Calculated properties

[PBEsol] Co_Al substitution at the Σ3 (112)[1-10] STGB in CsCl-type RuAl, 1.15 at/nm² of solute (remark: not checked against measurements): segregation energy from the same sort of site in bulk RuAl (negative if bound) (most stable site) = -0.55 eV